DFT results

* Be1 Sb2 Si1 [I-42d]: PBEsol elastic Debye temperature 333.1 K
* scandium tin telluride Sc5SnTe5 [C2/m]: PBEsol elastic Debye temperature 276.9 K
* Pt2AsN3 [P21]: PET-OMAD-S (machine-learned potential) elastic Debye temperature 363.4 K
* cadmium mercury sulfide Cd3HgS4 [Amm2]: r2SCAN elastic Debye temperature 198.4 K
* ScInN2 [Pmc21]: r2SCAN elastic Debye temperature 409.5 K
* SrCaAg [C2/m]: PBEsol elastic Debye temperature 174.2 K
* Ir12CoRu2 [I4/m]: PET-OMat-S (machine-learned potential) elastic Debye temperature 438.0 K
* Ba-Ag-Cu compound Ba2AgCu [P2_1/m]: PBEsol elastic Debye temperature 145.8 K